DFT results

1. Hf2Cu3Ga (space group R-3m, rhombohedral): OFR2 (remark: doubtful: it includes the strain energy of another functional's geometry) formation energy from the elements -0.24 eV per atom
2. HgCd3S4 (space group R3m): DFT-r2SCAN formation energy from the elements -0.67 eV per atom
3. ordered Al0.5Ga0.5P0.5As0.25Sb0.25 (space group Pmm2, orthorhombic): DFT (LDA) (remark: doubtful: it includes the strain energy of another functional's geometry) formation energy from the elements -0.34 eV per atom
4. PdAuNiSn (space group P3m1, trigonal): SCAN formation energy from the elements -0.08 eV per atom
5. Ta2Ti4C3N3 (space group P3m1, trigonal): MACE-MPA-0 (machine-learned potential) formation energy from the elements -1.12 eV per atom
6. ordered In0.25Ga0.25Al0.5P0.75Sb0.25 (space group Cm, monoclinic): DFT (LDA) (remark: doubtful: it includes the strain energy of another functional's geometry) formation energy from the elements -0.34 eV per atom
7. ScHf2N2 (space group Immm, orthorhombic): rSCAN (remark: doubtful: it includes the strain energy of another functional's geometry) formation energy from the elements -1.68 eV per atom
8. Cu2HgPbTe4 (space group I-42m, tetragonal): BEEF-vdW formation energy from the elements -0.08 eV per atom